{"formula": "amorphous ternary oxide containing indium and zinc in a mole ratio of 1 to 5", "case": "Zn atom (bonded to 4 O at 1.92 to 2.06 Å), defect-free quenched configuration #5", "xc": "LAK on r²SCAN geometries", "remark": "such values missed their lab check; a learned potential made the glass", "nuclear quadrupole coupling constant C_Q of ⁶⁷Zn [MHz]": -17.9}
{"formula": "charge-compensated wurtzite Al0.75Sc0.25N with 2.08% of the cation sites and 2.08% of the N sites vacant", "case": "σ = 0, Al35Sc12N47 SQS (one configuration), homogeneous P reversal, wurtzite → h-BN-like → inverted wurtzite", "xc": "PBEsol", "remark": "not checked against measurements", "ferroelectric switching energy barrier [meV per formula unit]": 62.0, "ΔE(reversed − initial), same dopant site occupancy [meV per formula unit]": 2.1}
{"formula": "the reaction CH3CH2OH* → CH3CH2O* + H* on Ru(0001) precovered with 1.3 cod per nm²", "case": "1.59 nm² cell, cod: 1,5-cyclooctadiene", "xc": "rev-vdW-DF2", "remark": "this method missed its lab check on clean surfaces' barriers; it binds differently on the clean surface; the clean surface's cell may differ in width", "ΔE_TS relative to the clean surface (gas-phase reference for both) [eV]": -0.01}
{"formula": "bare rutile TiO2(110)", "case": "ordered monolayer of the carboxylic acid C8H8O2 (R-COOH → RCOO* + H*, R = benzyl, H* on a surface anion), 5.23 molecules per nm², 2 per cell", "xc": "rev-vdW-DF2", "remark": "sensitive to the slab's thickness; not every molecule is bonded to the surface; protons moved, so the layer isn't quite the equation's product", "mean molecule–substrate bond count [per molecule]": 1, "average adsorbate–substrate bond length d(O–Ti) [Å]": 2.06}
{"formula": "NH3* on O-precovered Ir(111), 9.7 O nm⁻²", "case": "simulation cell of 1.03 nm² in the surface plane", "xc": "rev-vdW-DF2", "remark": "the layer rearranges into a higher form than its reference, and a lower one may exist; the search may have missed a lower arrangement of the layer", "net adsorbate charge (Bader partitioning of the electron density) [e]": 0.28, "change in work function due to adsorption [eV]": -0.93, "harmonic ν_max of the adsorbate [cm⁻¹]": 3396}
{"formula": "H interstitial in an amorphous In-Ta mixed oxide (In:Ta = 5:1 by moles of metal)", "case": "averaged over sites", "xc": "HSE06 (relaxed in HSE06)", "remark": "a learned potential made the glass; not checked against measurements; in r2SCAN it would probably ionise first at most sites", "minimum one-step diffusion barrier for H hopping between metal neighbors in the -1 charge state [eV]": 1.00}
{"formula": "amorphous In-Ga-Zn oxide (In:Ga:Zn = 2:1:1)", "case": "O atom (bonded to 2 In and 1 Ga; 2.88 Å from the defect) at an O vacancy holding one H (charge -1; as H on metal; the missing O was bonded to 1 In, 1 Ga and 1 Zn; nearest metals Ga at 1.5 Å, In at 1.9 Å, Zn at 2.4 Å, Ga at 3.4 Å and Ga at 3.6 Å)", "xc": "r2SCAN", "remark": "such values missed their lab check; a learned potential made the glass; it may ionize in a larger cell; metals trap two of the electrons, and in HSE06 such forms are almost never as stable as charge +1", "NQCC C_Q for ¹⁷O [MHz]": 4.85, "quadrupolar asymmetry parameter η_Q": 0.40}
{"formula": "reaction Pt(CH2CHCH2)2(g) → Pt(s) + 2 CH2CCH2(g) + H2(g)", "xc": "rev-vdW-DF2", "remark": "this method missed its lab check, putting depositions too far uphill", "ΔE_el for the reaction [eV]": 1.82, "ΔG_rxn (200 °C, each gas at 1 bar) [eV]": 0.00, "ΔG_rxn (300 °C, each gas at 1 bar) [eV]": -0.31, "ΔG_rxn (400 °C, each gas at 1 bar) [eV]": -0.62}
{"formula": "Rh(CH2CHCH2)3/Rh(111)", "xc": "r²SCAN+rVV10//rev-vdW-DF2", "remark": "the same calculation in rev-vdW-DF2 missed its lab check on binding energies; the slab's lower magnetic state isn't used", "ΔG of adsorption at 200 °C and a pressure of 10 Pa, harmonic adsorbate model [eV]": -1.01, "ΔG of adsorption at 300 °C and a pressure of 10 Pa, harmonic adsorbate model [eV]": -0.73, "ΔG of adsorption at 400 °C and a pressure of 10 Pa, harmonic adsorbate model [eV]": -0.46}
{"formula": "F/Ge(100) at a coverage of 15.6 nm⁻² (substrate initially bare with p(2×2) buckled dimers)", "case": "recoil ejection of F from the surface, outermost F atom with 1 F-Ge bond to the surface, recoil along the outward surface normal, 1.28 nm² cell, 0 K", "xc": "RPBE on r²SCAN geometries", "remark": "the same calculation in r2SCAN missed its lab check on differences between elements' cohesive energies", "neutral F removal energy at frozen geometry [eV]": 4.69}
{"formula": "amorphous In-Ga-Zn oxide (In:Ga:Zn = 1:4:1)", "case": "Ga atom (bonded to 4 O; 3.24 Å from the defect) at interstitial H (charge -1; as H on metal; nearest metals Ga at 1.6 Å, Zn at 1.8 Å, Ga at 2.8 Å, Ga at 2.9 Å and In at 3.1 Å)", "xc": "LAK on r²SCAN geometries", "remark": "such values missed their lab check; a learned potential made the glass; usually not the lowest form at this charge; includes a lasting rearrangement of the glass; the sign means little, as η is near 1", "quadrupole interaction constant C_Q of the ⁷¹Ga nucleus [MHz]": 12.8}
{"formula": "AlN", "case": "aluminum-site scandium adjacent to aluminum-site zirconium, charge -1, spin 1, about Cs symmetry, nucleus: N with 3 Al at 1.87 to 1.89 Å, 1 Sc at 2.13 Å and 1 Zr at 2.71 Å, 2.71 Å from the atom with the most spin", "xc": "HSE06", "¹⁴N isotropic hyperfine coupling constant [MHz]": -1.11, "¹⁴N anisotropic hyperfine constant b (A∥ = a + 2b) [MHz]": 0.64, "¹⁴N nuclear quadrupole coupling constant [MHz]": -1.24, "electric field gradient asymmetry parameter": 0.85, "Voronoi atomic spin population ρ [electrons]": 0.064, "atomic s spin population ρ_s (PAW sphere) [electrons]": -0.001}
{"formula": "monoclinic HfO2, space group P21/c, with Ti substituted on 12.5% of the cation sublattice", "case": "ε_xx = ε_yy = +2% referred to the polar phase's (111) plane, this phase's own lowest-energy orientation, one SQS realization, Hf28Ti4O64", "xc": "r2SCAN", "remark": "not checked against measurements", "energy relative to the polar orthorhombic Pca2_1 film [meV per formula unit]": -15.3}
{"formula": "the aqueous cleavage of the Si-N bond of SiF3-NHSi(CH3)3 (a cluster model of SiCN) by HF", "case": "3 further explicit waters, etchant at 1 mol/L, associative path", "xc": "ωB97M-V/SMD//B3LYP-D4", "remark": "this method missed its lab check; ωB97M-V's Si-N barriers are far below those from measured etch rates", "effective activation Gibbs energy at 25 °C (maximum rise above the lowest preceding minimum, reactants included) [kJ mol⁻¹]": 66.9, "log₁₀(k_TST/s⁻¹) per bond (25 °C, [etchant] = 1 M)": 1.1}
{"formula": "In_n cluster (n = 5) on silylated α-cristobalite SiO2(101) (OSiMe3 coverage 2.4 nm⁻², OH coverage 2.4 nm⁻²)", "xc": "r²SCAN+rVV10", "remark": "this method missed its lab check; reactions weren't searched for, so a lower one may exist", "energy of the configuration with broken surface bonds relative to the lowest-energy intact one [eV]": -0.16}
{"formula": "Fe", "sg": "Im-3m", "case": "cleavage through a sheet of Al on Fe sites in the (100) plane, 3.22 Al per nm² or 1 per 4 primitive cells of the plane, neutral cell, cut between atomic planes 1.39 Å apart", "xc": "r²SCAN on rescaled PBEsol geometries", "remark": "not checked against measurements", "relaxed cleavage energy (sum over both faces) [J/m2]": 4.57}
{"formula": "TS3 for In–As cleavage by HF in the InAs cluster model In(OH)2(H2O)-AsH2 in aqueous solution", "case": "3 further explicit waters, etchant at 1 mol/L, a path on which the metal first binds the new group; at this point: In-As breaks", "xc": "B3LYP-D4/C-PCM", "magnitude of the imaginary frequency ν‡ [cm⁻¹]": 40}
{"formula": "GaAs", "case": "iron interstitial, q = +1, S = 3/2, approximately C_3v symmetry", "xc": "PBEsol on HSE06 geometries", "summed spin population Σρ(As) [electrons]": 0.22, "summed spin population Σρ(Fe) [electrons]": 2.67, "summed spin population Σρ(Ga) [electrons]": 0.11}
{"formula": "reaction Hf(MeCp)2* + H* → Hf(MeCp)* + MeCpH* on Si-terminated HfSi(210) (axes b < c < a)", "case": "MeCpH: 1-methylcyclopentadiene", "xc": "harmonic transition-state theory on r²SCAN+rVV10//rev-vdW-DF2", "remark": "the same calculation in rev-vdW-DF2 missed its lab check on barriers; a lower minimum lies just before the saddle; only an estimate, as no saddle converged", "log10 of the forward rate constant in site⁻¹ s⁻¹ at 200 °C and unit coverages": 4.8, "log10 of the forward rate constant in site⁻¹ s⁻¹ at 300 °C and unit coverages": 6.3, "log10 of the forward rate constant in site⁻¹ s⁻¹ at 400 °C and unit coverages": 7.3}
{"formula": "OH on TiN(111) covered by a full layer of F at the positions the next N atoms would take", "case": "coverage 1.08 × 10¹⁴ cm⁻², molecular state", "xc": "r²SCAN+rVV10", "remark": "not checked against measurements; an idealized termination; at best metastable, as a reacted form is lower in r2SCAN+rVV10; a bond of the surface opens", "energy of adsorption, negative when adsorption is favorable [eV]": -3.42}
{"formula": "rearranged form of amorphous Al2O3 with F", "case": "one impact of a neutral 50 eV Ar atom, incident along the normal, aimed at a point 0.1 Å from the highest atom, which is F, on a line that passes 0.07 Å from F 1.3 Å above the top and 0.98 Å from Al at the top, slab at 0 K", "xc": "r²SCAN molecular dynamics", "remark": "not checked against measurements; one trajectory, not a mean; a learned potential made the glass", "post-relaxation number of broken bonds between the remaining slab atoms": 4, "newly formed bond count in the slab among the atoms that remain, after relaxation": 3}
{"formula": "pristine Mo(110)", "case": "C atom (bonded to O and Cr; one of 3 alike) of intact adsorbed Cr(CO)6, adsorbed at an areal density of 0.89/nm²", "xc": "r²SCAN ΔSCF on r²SCAN+rVV10 geometries", "remark": "not checked against measurements", "C 1s CLS with the bare substrate's work function added, vs. gaseous Cr(CO)6 (C site bonded to O and Cr) [eV]": -2.82, "initial-state part of the C 1s shift (relative to C bonded to O and Cr in gaseous Cr(CO)6, after adding the adsorbate-free surface's work function) [eV]": -0.22, "final-state (screening) part of the C 1s shift (relative to C bonded to O and Cr in gaseous Cr(CO)6, after adding the adsorbate-free surface's work function) [eV]": -2.60}
{"formula": "(0001)-oriented 4H-SiC in which every outermost silicon atom carries one hydrogen atom", "case": "etch step (*C)3Si• + SF6(g) → (*C)3SiF + SF5(g) (the dangling bond taking F from SF6), periodic slab with a lateral area of 0.98 nm²", "xc": "HSE06-D3(BJ)//r²SCAN+rVV10 with a ωB97M-V cluster correction", "remark": "r2SCAN+rVV10 missed its lab check on barriers; on the hexagonally stacked one of this polytype's two terraces; semilocal DFT tends to lower or remove radicals' barriers", "energy barrier from the adsorbed reactants to the transition state [eV]": 0.46, "E_TS (relative to separated reactants) [eV]": 0.32, "reverse barrier height measured from the adsorbed product state [eV]": 2.96, "overall barrier height (greatest energy of any state above any preceding one, desorption steps included) [eV]": 0.46}
{"formula": "SiH3CH3* dissociation to SiH2CH3* + H* on the (10-12) face of Si-terminated TaSi2 carrying 7.9 CH3 per nm²", "case": "simulation cell of 1.53 nm² in the surface plane", "xc": "RPBE//rev-vdW-DF2", "remark": "not checked against measurements; the surface itself rearranges; the layer rearranges into a lower form than its reference; an adsorbed state may be short-lived; the layer rearranges into a higher form than its reference, and a lower one may exist; the layer has a lower arrangement that the search missed", "reaction energy for separately adsorbed reactants and products [eV]": -0.27}